molybdenum diselenide, 2D slab
functional: PW91
computed electronic band gap: 1.45 eV

GeSiN2O (Cm), -2.4% biaxial strain in the (100) plane
functional: PBE
computed electronic band gap: 3.55 eV

α-tin, +1.5% biaxial strain in (001), no Poisson relaxation
functional: r2SCAN+SOC
computed electronic band gap: 0.00 eV
observed: unstrained Sn (α (gray tin), Fd-3m): band gap = 0.0 eV (zero-gap)

Al₄PAs₃ (Cc, #9)
functional: LDA
computed electronic band gap: 1.37 eV

trigonal selenium, -3.6% biaxial strain in (0001), no Poisson relaxation
functional: LDA
remark: doubtful: the gap is so narrow that the bands may be crossed or inverted
computed electronic band gap: 0.02 eV
observed: unstrained Se (grey (trigonal), P3121): band gap = 1.8 eV

carbon dioxide (P6₂22, #180), under an applied pressure of 9 GPa
functional: AM05
computed electronic band gap: 6.47 eV

Mg₃S₂Se (P3̄m1, #164), +2% biaxial strain in (112̄0), no Poisson relaxation
functional: GW (G0W0 from PBE)
computed electronic band gap: 3.04 eV

CsKSn2Br6 (P4/mmm)
functional: HSE06@PBE
computed electronic band gap: 0.88 eV

InCuAu₂ (P3m1, #156)
functional: BLYP
computed electronic band gap: 0.00 eV

SnHf₃O₈ (P4/mmm, #123)
functional: PBEsol
computed electronic band gap: 1.45 eV

antifluorite lithium telluride
functional: GW (G0W0 from PBE)
computed electronic band gap: 3.77 eV

Pb₃Y₅ (P6₃/mcm, #193), ε_biax = +2% in the (101̄0) plane
functional: optB86b-vdW
computed electronic band gap: 0.00 eV